First-principles data

crystal	space group	system	method	volume per atom [Å³/atom]
ordered In0.625Ga0.375Te0.375Se0.625	Cm	-1% axial strain in the [010] direction	SevenNet-l3i5+D3(BJ) (machine-learned potential)	30.0
ordered Cd0.25Zn0.75S0.5Se0.5	Cmm2	-	SevenNet-0+D3(BJ) (machine-learned potential)	22.4